With DFT (PBEsol), we obtain for PtAl₂ (space group Fm-3m, No. 225) (CaF2 prototype, uniform dilation under tensile load) a hydrostatic stress σ_h (tension positive) at 0.8% average linear strain of 3.16 GPa, a hydrostatic stress σ_h (tension positive) at 2% average linear strain of 7.22 GPa, a hydrostatic stress σ_h (tension positive) at 4% average linear strain of 12.5 GPa, a hydrostatic stress σ_h (tension positive) at 6% average linear strain of 16.3 GPa, a hydrostatic stress σ_h (tension positive) at 8% average linear strain of 18.9 GPa and a hydrostatic stress σ_h (tension positive) at 10% average linear strain of 20.5 GPa.